ZnCd$_2$MgS$_4$ (space group P3m1, No. 156), neutral S monovacancy (V$_\text{S}$) (next to 3 Cd and 1 Zn), relative to the pure elements, supercell of 32 atoms | MACE-MPA-0+D3(BJ) (machine-learned potential) | formation energy 2.8 eV
NbO2 (space group P63/mmc) | PBE+D3(BJ) | density of states within about 0.2 eV of the Fermi level 0.695 states/eV per atom
KMgAs (space group P63mc), (11-20) surface, 6.7 Å film | HSE06@PBE | electron affinity 2.8 eV
BaCaH4Ge2O8 (space group I-4) | DFT (PBEsol) (remark: doubtful: the cell and its end members may not have kept one structure) | energy of mixing from BaH2GeO4 and CaH2GeO4 in the I-42d structure 23.55 meV/atom
β-cesium trichlorochromate(II), (100) surface plane, 12.4 Å thick film | DFT (PBEsol) (remark: not the ground state) | net magnetic moment 0.8 μB/atom
In$_5$As$_2$Sb$_3$ (100) surface (space group I$\bar{4}$m2, No. 119), 4.6 Å thick film | PET-OMAD-S (machine-learned potential) | surface energy 0.4 J/m2
Ga2TeSe (space group P63mc), sheet, 1 layer | rev-vdW-DF2 (remark: doubtful) | electron affinity 4.5 eV
zinc-blende GaP (space group F-43m) | PBE+D3(BJ) | calculated widest gap near the Fermi level 1.607 eV | calculated gap between filled and empty levels 1.607 eV; vs expt.: band gap 2.26 eV (cubic, 300 K)